Q: What does PBE0-D3(BJ) give for the gas-phase reaction WCl4(OiPr)2 → WCl4(OiPr) + OiPr (remark: not checked against measurements)?
A: The bond dissociation enthalpy at 298 K is 279.2 kJ mol⁻¹ and the ΔS_rxn at 298 K and 1 bar is 220 J/(mol K).